Computed values

Crystal, Symmetry, Functional, Result, experimental value
B2 FeCo, No. 221, r²SCAN, density of states within about 0.2 eV of the Fermi level 0.346 states/eV per atom; mean Fermi velocity 6.629 10⁵ m/s; spin polarisation near the Fermi level -24.74 %; largest spin moment on one atom 3.039 μB, "ordered moment 2.9 μB (for Fe, ordered alloy, neutron diffraction and magnetometer)"
Zn3HgS2Se2, Cm, PET-OMat-S (machine-learned potential), bulk modulus 56 GPa, -